Simulation summary

r2SCAN gives Zr2Ti2PbGa (I4mm) a lowest zone-center optical phonon frequency (negative if imaginary) of 83.03 cm^-1.
r²SCAN+SOC gives Zr2Zn (C2/m) an average DOS within approximately ±0.4 eV of the Fermi level of 0.838 states/eV per atom.
SevenNet-l3i5 (machine-learned potential) predicts that ScInN2 (P-4m2, No. 115) ([001] axis strained uniaxially by -0.75%) has a mean atomic volume of 15.2 A^3/atom.
SevenNet-l3i5 (machine-learned potential) gives CuNiGaAl (P4mm, No. 99) (remark: doubtful: it relaxed to a cell whose proportions differ from the given one's by over 8%) an arithmetic mean of the Voigt and Reuss shear moduli of 27.05 GPa, an E_Hill of 76.01 GPa, a second-order elastic constant C11 of 171.9 GPa, a second-order elastic constant C12 of 116.1 GPa, a second-order elastic constant C13 of 122.4 GPa and a second-order elastic constant C33 of 142.8 GPa.
AM05 predicts that Cs3TeO4H (P-43m) has an orientationally averaged effective hole mass (harmonic average) of 0.725 m0, an arithmetic mean of the Voigt and Reuss shear moduli of 8.59 GPa, an E_Hill of 21.92 GPa, a second-order elastic constant C11 of 26.10 GPa and a second-order elastic constant C12 of 11.37 GPa.
PBEsol predicts that Ti5Pd (P4/mmm, No. 123) has a bulk elastic modulus of 130 GPa.
r2SCAN predicts that InAl2NP2 (I-4m2, No. 119) (-4.5% axial strain along [001] at fixed cross-section) has a ⟨dNN⟩ of 2.176 Å, a shortest P–neighbor distance in the first coordination shell of 2.298 Å and a longest P–neighbour distance in the first coordination sphere of 2.449 Å.
r²SCAN+D4 predicts that Li2RbPS4 (I-42m) has a mean atomic volume of 22.2 A^3/atom.
PBEsol predicts that CuVN2 (R-3m, No. 166) (remark: doubtful: the cell is unstable against strain in DFT) has a second-order elastic constant C11 of 435.9 GPa, a second-order elastic constant C12 of 147.6 GPa, a second-order elastic constant C13 of 165.8 GPa, a second-order elastic constant C33 of 309.7 GPa and a second-order elastic constant C44 of -112.2 GPa.
r2SCAN gives Mg3ZnSe4 (P-43m) an electron band mass of 0.20 m0.
r2SCAN gives LaIrAl3 (I4mm, No. 107) a lowest zone-center optical phonon frequency (negative if imaginary) of 72.55 cm^-1.
PBEsol gives AuPd (I4_1/amd, No. 141) (lattice fixed to that of PtPd) a theoretical band gap of 0.00 eV.
r2SCAN gives CsRbNa2S2 (P4mm, No. 99) an average electronic part of the relative permittivity of 3.434, a zero-frequency electronic refractive index (directional average) of 1.853 and a refractive index difference ne − no of 0.005.
r2SCAN gives TiRhCu2Al8 (P422, No. 89) an ab-plane electron-phonon resistivity at 300 K of 68.37 μΩ cm, a phonon-limited resistivity along the c axis at 300 K of 30.68 μΩ cm, a total EPC strength λ of 0.508 and an electronic MFP λe (T = 300 K) of 4.405 nm.
HSE06+BSE gives BaBi2O6 (P-31m) a binding energy Eb of the lowest-energy direct exciton of 0.578 eV.
PBEsol gives TlSe-type KInS2 an orientationally averaged effective hole mass (harmonic average) of 0.976 m0, an arithmetic mean of the Voigt and Reuss shear moduli of 15.49 GPa, an E_Hill of 38.89 GPa, a second-order elastic constant C11 of 48.23 GPa and a second-order elastic constant C12 of 10.82 GPa.
DSH predicts that zinc selenide ([111] axis strained uniaxially by -3%) has a theoretical band gap of 2.74 eV. As measured, unstrained ZnSe (zincblende, F-43m) has a band gap of 2.67 eV.
PBEsol gives Ca2SSe (R-3m, No. 166) (-0.75% biaxial strain parallel to (0001)) a theoretical minimum direct band gap of 2.716 eV.
PBEsol gives K3Ag3BiP (R3m, No. 160) (remark: doubtful) an electron band mass of 0.25 m0.
PBEsol gives RbKLiTiOF5 (Imm2, No. 44) a transverse wave speed cT in a polycrystalline solid of 2.494 km s⁻¹ and a Debye temperature (elastic) of 348.8 K.
CHGNet 0.3.0 (machine-learned potential) predicts that half-Heusler CuMgBi (under an applied pressure of 3 GPa) (remark: without LO-TO splitting) has a highest phonon wavenumber at q = 0 (without LO–TO splitting) of 150 cm^-1.
r²SCAN+rVV10 predicts that Pt2Mo-type MoNi2 (Immm, No. 71) (-4.5% biaxial strain parallel to (001)) has an average DOS within approximately ±0.2 eV of the Fermi level of 0.602 states/eV per atom, an average band velocity magnitude at EF of 4.307 10⁵ m/s, an E_strain of 73.14 meV per atom and a mean in-plane stress (negative in compression) of -21.68 GPa.
HSE06 predicts that BaAu2GaGe (I-4m2, No. 119) (-1.5% biaxial strain parallel to (110)) has an average DOS within approximately ±0.2 eV of the Fermi level of 0.374 states/eV per atom, an E_strain of 1.612 meV per atom and a mean in-plane stress (negative in compression) of -0.856 GPa.
N12 predicts that VNi6Bi (P4/mmm, No. 123) (-3% biaxial strain parallel to (001)) has an average DOS within approximately ±0.2 eV of the Fermi level of 0.761 states/eV per atom, an E_strain of 17.77 meV per atom and a mean in-plane stress (negative in compression) of -8.435 GPa.
PBEsol gives In3P2As (P63mc) a lowest zone-center optical phonon frequency (negative if imaginary) of 29.34 cm^-1, an average κL at 300 K of 28.06 W m-1 K-1, a lattice thermal conductivity perpendicular to the c axis at 300 K of 29.94 W m-1 K-1, a c-axis phonon thermal conductivity κph at T = 300 K of 24.31 W m-1 K-1 and an average κL at 300 K (isotopically pure) of 28.15 W m-1 K-1.
PBEsol gives K2CaPbO4 (P2/m, No. 10) (remark: without LO-TO splitting) a highest phonon wavenumber at q = 0 (without LO–TO splitting) of 455 cm^-1.
r²SCAN+D3(BJ)-ATM predicts that Ta2S5 (C2/c) has a lowest zone-center optical phonon frequency (negative if imaginary) of 47.50 cm^-1.
MS1 gives Ti7Cr (Cmmm, No. 65) an average DOS within approximately ±0.2 eV of the Fermi level of 1.301 states/eV per atom.
HSE06 gives LaLuFe2O6 (R32, No. 155) (remark: doubtful: it includes the strain energy of another functional's geometry) a formation energy referenced to the R-3c phases of LaFeO3 and LuFeO3 of 13.02 meV per atom.
PET-MAD-S 1.6 (machine-learned potential) predicts that CaPtAl (P4/nmm, No. 129) (remark: without LO-TO splitting) has a highest phonon wavenumber at q = 0 (without LO–TO splitting) of 318 cm^-1.
HSE06 gives A15 vanadium-gallium (Pm-3n, No. 223) ([110], [001] shear strain component = +5.4%) (remark: doubtful: the cells may differ in a second way, such as a distortion that only some of them made, so their differences needn't come from the stated change) an average DOS within approximately ±0.2 eV of the Fermi level of 1.001 states/eV per atom, an E_strain of -5.290 meV per atom and a shear stress component of -1.443 GPa.
N12-SX predicts that Hf2SnSe6 (P-3m1, No. 164) (under biaxial strain of +1.5% in the (0001) plane, other dimensions fixed) has a theoretical minimum direct band gap of 1.875 eV.